TiV6Ge (211) in Pm-3, cubic by r2SCAN => E_surf 2.46 J/m^2
orthorhombic magnesium germanium nitride (110) in Pna21, orthorhombic by r2SCAN => E_surf 1.92 J/m^2
RbCuO (001) in I4/mmm, tetragonal by r2SCAN+rVV10 => E_surf 0.40 J/m^2
YMoN2 (012) in Pnma, orthorhombic by r2SCAN => E_surf 1.83 J/m^2
ZrTi2 (11-22) in P6/mmm, hexagonal by r2SCAN => E_surf 1.90 J/m^2
HoFe6Ga6 (010) in Immm, orthorhombic by r2SCAN => E_surf 1.62 J/m^2
Mg2Pd3Au (100) in Cmmm, orthorhombic by r2SCAN => E_surf 1.39 J/m^2
Ga3AsTeSe2 (310) in Cm, monoclinic by r2SCAN+rVV10 => E_surf 0.62 J/m^2
kesterite-type copper zinc germanium sulfide (100) by r2SCAN => E_surf 0.75 J/m^2
hexagonal Pd2Ge (10-11) in P-62m, hexagonal by r2SCAN => E_surf 1.37 J/m^2
CuHg2Te3 (011) in Imm2, orthorhombic by r2SCAN+rVV10 => E_surf 0.35 J/m^2
AgZn2InS4 (101) in I-4, tetragonal by r2SCAN+rVV10 => E_surf 0.81 J/m^2
cesium hexabromostannate (Cs2SnBr6) in Fm-3m, cubic, (111) facet by r2SCAN => E_surf 0.08 J/m^2
ordered Mg0.5Cd0.25Zn0.25S (102) in I-42m, tetragonal by r2SCAN => E_surf 0.59 J/m^2
PaN in Fm-3m, (100) surface by r2SCAN+rVV10 => E_surf 2.20 J/m^2
Cu6CdFe2Sn3S12 (110) in I-4, tetragonal by r2SCAN (remark: may be polar) => E_surf 0.48 J/m^2
PtAu2Sn4 (0001) in R-3m, rhombohedral by r2SCAN+rVV10 => E_surf 0.83 J/m^2
titanium tritelluride (TiTe3) in P21/m, monoclinic, (001) facet by r2SCAN+rVV10 => E_surf 0.21 J/m^2
BiRu2O7 in I212121, (110) surface by r2SCAN => E_surf 0.22 J/m^2
Na3InF6 in P21/c, (111) surface by r2SCAN (remark: perhaps lowered by a distortion) => E_surf 0.49 J/m^2
TaNi2 (110) in I4/mmm, tetragonal, no spin by r2SCAN => E_surf 2.32 J/m^2
bismuth dioxide (BiO2) in C2/c, monoclinic, (20-1) facet by r2SCAN+rVV10 => E_surf 1.12 J/m^2
InAl2F9 (01-11) in P321, trigonal by r2SCAN => E_surf 0.92 J/m^2
CuZn3GaS5 (011) in P1, triclinic by r2SCAN => E_surf 0.50 J/m^2